Ba4Zr3O10 [I4/mmm] by DFT-r2SCAN -> volume 15.7 Å³/atom